Task: estimate the HSE06 (partly with r2SCAN force constants) + T-matrix and Boltzmann transport result for H on As's site in zinc-blende GaAs (F-43m) (charge +2, H relaxed off the site, no free-carrier scattering, 1e20 defects/cm³, 300 K, relaxation-time approximation) (remark: the same calculation in r2SCAN missed its lab check on dopants that give free carriers; the defect's scattering is probably a little low; rough, as an atom is too loosely held to be harmonic).
Answer: frequency up to which the spectral thermal conductivity integrates to 50% of κ_lat 1.2 THz and phonon MFP Λ at κ_cum/κL = 50% 100 nm

Q: What does r2SCAN + T-matrix and Boltzmann transport give for N-site Si in c-boron nitride (q = -1, defect density 1×10²⁰ cm⁻³, RTA at 300 K, without phonon-carrier scattering) (remark: this method missed its lab check on dopants that give free carriers; the defect's scattering is probably a little low)?
A: The frequency up to which the spectral thermal conductivity integrates to 50% of κ_lat is 7.3 THz and the phonon MFP Λ at κ_cum/κL = 50% is 420 nm.

Q: What does HSE06 (partly with r2SCAN force constants) + T-matrix and Boltzmann transport give for La on Ga's site in beta-Ga2O3 (C2/m) (octahedral Ga site, neutral, 1e20 defects/cm³, 300 K, relaxation-time approximation) (remark: the same calculation in r2SCAN missed its lab check)?
A: The frequency up to which the spectral thermal conductivity integrates to 50% of κ_lat is 2.2 THz and the phonon MFP Λ at κ_cum/κL = 50% is 40 nm.

Task: estimate the PBEsol (partly with r2SCAN force constants) + T-matrix and Boltzmann transport result for C-site Al in 4H-carborundum (polytype 4H, site C_h, q = -1, N_def = 1E20 cm^-3, T = 300 K, BTE-RTA, carrier scattering excluded) (remark: the same calculation in r2SCAN missed its lab check on dopants that give free carriers; the defect's scattering is probably a little low; from a small supercell, whose images affect the defect strongly).
Answer: frequency up to which the spectral thermal conductivity integrates to 50% of κ_lat 2.6 THz and phonon MFP Λ at κ_cum/κL = 50% 1600 nm

Q: What does r2SCAN + T-matrix and Boltzmann transport give for Al-site Co in wurtzite aluminium nitride (within the relaxation time approximation at 300 K, 1 × 10^20 defects per cm^3, each with charge -1 and 3 unpaired electrons, no scattering by free carriers) (remark: this method missed its lab check on dopants that give free carriers; the defect's scattering is probably a little low; leaves out scattering by the defect's spin or reorientation)?
A: The frequency up to which the spectral thermal conductivity integrates to 50% of κ_lat is 3.3 THz and the phonon MFP Λ at κ_cum/κL = 50% is 540 nm.

Task: estimate the HSE06 (partly with r2SCAN force constants) + T-matrix and Boltzmann transport result for a substitutional Mo dopant in cubic diamond (carbon) (q = +1, 1 unpaired spin, defect density 1e20 cm⁻³, RTA at 300 K without phonon-carrier scattering) (remark: the same calculation in r2SCAN missed its lab check on dopants that give free carriers; leaves out scattering by the defect's spin or reorientation; rough, as its electronic state depends on the k-points).
Answer: frequency up to which the spectral thermal conductivity integrates to 50% of κ_lat 15 THz and phonon MFP Λ at κ_cum/κL = 50% 83 nm

Q: What does HSE06 (partly with r2SCAN force constants) + T-matrix and Boltzmann transport give for a vacancy on the Al sublattice of zincblende aluminium phosphide (q = -3, defect density 1×10²⁰ cm⁻³, RTA at 300 K, without phonon-carrier scattering) (remark: the same calculation in r2SCAN missed its lab check on dopants that give free carriers; the defect's scattering is probably a little low; the change in the bonds probably reaches beyond the atoms calculated; a lower structure may have been missed; this charge state may not be the stable one)?
A: The frequency up to which the spectral thermal conductivity integrates to 50% of κ_lat is 2.1 THz and the phonon MFP Λ at κ_cum/κL = 50% is 290 nm.

Task: estimate the r2SCAN + T-matrix and Boltzmann transport result for P-site O in zincblende boron monophosphide (1E20 defects/cm3 of charge -1, O relaxes away from the ideal site, no phonon scattering by carriers, single-mode RTA, 300 K) (remark: this method missed its lab check on dopants that give free carriers).
Answer: frequency up to which the spectral thermal conductivity integrates to 50% of κ_lat 3.0 THz and phonon MFP Λ at κ_cum/κL = 50% 720 nm

Q: What does HSE06 (partly with r2SCAN force constants) + T-matrix and Boltzmann transport give for C on Ga's site in zinc-blende GaP (F-43m) (charge -1, C relaxed off the site, no free-carrier scattering, 1e20 defects/cm³, 300 K, relaxation-time approximation) (remark: the same calculation in r2SCAN missed its lab check on dopants that give free carriers; the defect's scattering is probably a little low; from a small supercell, whose images affect the defect strongly)?
A: The frequency up to which the spectral thermal conductivity integrates to 50% of κ_lat is 1.5 THz and the phonon MFP Λ at κ_cum/κL = 50% is 620 nm.

Task: estimate the r2SCAN + T-matrix and Boltzmann transport result for an interstitial Na atom in zincblende Ge0.5Si0.5 (F-43m, no. 216) (ordered structure, +1 charge state, defect concentration 1×10²⁰ cm⁻³, 300 K, RTA, electron-phonon scattering neglected) (remark: this method missed its lab check on dopants that give free carriers; the real, disordered material conducts heat much less well).
Answer: frequency up to which the spectral thermal conductivity integrates to 50% of κ_lat 1.8 THz and phonon MFP Λ at κ_cum/κL = 50% 1000 nm

Task: estimate the PBEsol (partly with r2SCAN force constants) + T-matrix and Boltzmann transport result for In-site Zn in bixbyite indium sesquioxide (In site with C2 symmetry, charge state -1, free-carrier scattering neglected, defect concentration 1 × 10²⁰ cm⁻³, at 300 K, within the RTA) (remark: the same calculation in r2SCAN missed its lab check on dopants that give free carriers; the defect's scattering is probably a little low).
Answer: frequency up to which the spectral thermal conductivity integrates to 50% of κ_lat 1.5 THz and phonon MFP Λ at κ_cum/κL = 50% 130 nm

Task: estimate the HSE06 (partly with r2SCAN force constants) + T-matrix and Boltzmann transport result for an interstitial H atom in α-aluminium oxide (R-3c, no. 167) (q = +1, defect density 1×10²⁰ cm⁻³, RTA at 300 K, without phonon-carrier scattering) (remark: the same calculation in r2SCAN missed its lab check on dopants that give free carriers; the defect's scattering is probably a little low).
Answer: frequency up to which the spectral thermal conductivity integrates to 50% of κ_lat 4.6 THz and phonon MFP Λ at κ_cum/κL = 50% 57 nm

Q: What does r2SCAN + T-matrix and Boltzmann transport give for an interstitial Cl atom in diamond cubic elemental silicon (Fd-3m, no. 227) (q = +1, defect density 1×10²⁰ cm⁻³, RTA at 300 K, without phonon-carrier scattering) (remark: this method missed its lab check on dopants that give free carriers; rough, as an atom is too loosely held to be harmonic)?
A: The frequency up to which the spectral thermal conductivity integrates to 50% of κ_lat is 1.9 THz and the phonon MFP Λ at κ_cum/κL = 50% is 1000 nm.

Q: What does r2SCAN + T-matrix and Boltzmann transport give for As on Zn's site in ZnInGaO4 (R3m) (ordered model, charge +3, no free-carrier scattering, 1e20 defects/cm³, 300 K, relaxation-time approximation) (remark: this method missed its lab check on dopants that give free carriers; the defect's scattering is probably a little low; the real, disordered material conducts heat much less well)?
A: The frequency up to which the spectral thermal conductivity integrates to 50% of κ_lat is 1.3 THz and the phonon MFP Λ at κ_cum/κL = 50% is 310 nm.

Task: estimate the r2SCAN + T-matrix and Boltzmann transport result for Hf on Al's site in zinc-blende AlAs (F-43m) (charge +1, no free-carrier scattering, 1e20 defects/cm³, 300 K, relaxation-time approximation) (remark: this method missed its lab check on dopants that give free carriers; the defect's scattering is probably a little low).
Answer: frequency up to which the spectral thermal conductivity integrates to 50% of κ_lat 2.5 THz and phonon MFP Λ at κ_cum/κL = 50% 82 nm

Q: What does HSE06 (partly with r2SCAN force constants) + T-matrix and Boltzmann transport give for Sb on As's site in cubic BAs (F-43m) (neutral, 1e20 defects/cm³, 300 K, relaxation-time approximation) (remark: the same calculation in r2SCAN missed its lab check)?
A: The frequency up to which the spectral thermal conductivity integrates to 50% of κ_lat is 4.6 THz and the phonon MFP Λ at κ_cum/κL = 50% is 220 nm.

Q: What does PBEsol (partly with r2SCAN force constants) + T-matrix and Boltzmann transport give for Mg-site B in periclase (magnesia) (neutral, off-center B, 1 unpaired electron, defect concentration 1×10²⁰ cm⁻³, 300 K, RTA) (remark: the same calculation in r2SCAN missed its lab check; leaves out scattering by the defect's spin or reorientation)?
A: The frequency up to which the spectral thermal conductivity integrates to 50% of κ_lat is 5.3 THz and the phonon MFP Λ at κ_cum/κL = 50% is 30 nm.

Q: What does PBEsol (partly with r2SCAN force constants) + T-matrix and Boltzmann transport give for Zn-site Nb in wurtzite zinc(II) oxide (q = +3, defect density 1×10²⁰ cm⁻³, RTA at 300 K, without phonon-carrier scattering) (remark: the same calculation in r2SCAN missed its lab check on dopants that give free carriers; the defect's scattering is probably a little low; the change in the bonds probably reaches beyond the atoms calculated)?
A: The frequency up to which the spectral thermal conductivity integrates to 50% of κ_lat is 1.6 THz and the phonon MFP Λ at κ_cum/κL = 50% is 110 nm.

Task: estimate the r2SCAN + T-matrix and Boltzmann transport result for Zn-site B in zincblende zinc(II) selenide (q = +1, defect density 1×10²⁰ cm⁻³, RTA at 300 K, without phonon-carrier scattering) (remark: this method missed its lab check on dopants that give free carriers; the defect's scattering is probably a little low).
Answer: frequency up to which the spectral thermal conductivity integrates to 50% of κ_lat 1.3 THz and phonon MFP Λ at κ_cum/κL = 50% 140 nm

Task: estimate the PBEsol (partly with r2SCAN force constants) + T-matrix and Boltzmann transport result for Hf on Si's site in beta-Si3N4 (P63/m) (neutral, 1e20 defects/cm³, 300 K, relaxation-time approximation) (remark: the same calculation in r2SCAN missed its lab check; this method makes the pure crystal's conductivity far too high).
Answer: frequency up to which the spectral thermal conductivity integrates to 50% of κ_lat 5.9 THz and phonon MFP Λ at κ_cum/κL = 50% 31 nm

Q: What does PBEsol (partly with r2SCAN force constants) + T-matrix and Boltzmann transport give for In-site Ge in zincblende indium(III) arsenide (F-43m, no. 216) (q = +1, defect density 1×10²⁰ cm⁻³, RTA at 300 K, without phonon-carrier scattering) (remark: the same calculation in r2SCAN missed its lab check on dopants that give free carriers; the defect's scattering is probably a little low; the host's gap nearly or wholly closes in this functional)?
A: The frequency up to which the spectral thermal conductivity integrates to 50% of κ_lat is 0.94 THz and the phonon MFP Λ at κ_cum/κL = 50% is 340 nm.

Task: estimate the HSE06 (partly with r2SCAN force constants) + T-matrix and Boltzmann transport result for Ru on Ge's site in diamond-cubic Ge (Fd-3m) (neutral, 1e20 defects/cm³, 300 K, relaxation-time approximation) (remark: the same calculation in r2SCAN missed its lab check; from a small supercell, whose images affect the defect strongly).
Answer: frequency up to which the spectral thermal conductivity integrates to 50% of κ_lat 1.2 THz and phonon MFP Λ at κ_cum/κL = 50% 750 nm

Q: What does HSE06 (partly with r2SCAN force constants) + T-matrix and Boltzmann transport give for an interstitial O atom in wurtzite gallium(III) nitride (P6_3mc, no. 186) (q = +1, 1 unpaired spin, defect density 1e20 cm⁻³, RTA at 300 K without phonon-carrier scattering) (remark: the same calculation in r2SCAN missed its lab check on dopants that give free carriers; the defect's scattering is probably a little low; leaves out scattering by the defect's spin or reorientation; from a small supercell, whose images affect the defect strongly)?
A: The frequency up to which the spectral thermal conductivity integrates to 50% of κ_lat is 2.2 THz and the phonon MFP Λ at κ_cum/κL = 50% is 870 nm.

Q: What does HSE06 (partly with r2SCAN force constants) + T-matrix and Boltzmann transport give for In-site Hf in zincblende indium(III) phosphide (q = +1, defect density 1×10²⁰ cm⁻³, RTA at 300 K, without phonon-carrier scattering) (remark: the same calculation in r2SCAN missed its lab check on dopants that give free carriers; the defect's scattering is probably a little low)?
A: The frequency up to which the spectral thermal conductivity integrates to 50% of κ_lat is 1.3 THz and the phonon MFP Λ at κ_cum/κL = 50% is 330 nm.